Q: What does LAK on r2SCAN geometries give for an O atom (bonded to 2 Ga and 1 Zn; 2.95 Å from the defect) at interstitial H (charge -1; as H on metal; nearest metals Ga at 1.6 Å, Zn at 2.0 Å, Ga at 2.6 Å, Zn at 3.1 Å and In at 3.2 Å) in low-density amorphous InGaZnO4 (5.53 g/cm³) (remark: such values missed their lab check; a learned potential made the glass; usually not the lowest form at this charge; the sign means little, as η is near 1)?
A: The ¹⁷O quadrupole coupling C_Q (eQV_zz/h) is 4.05 MHz.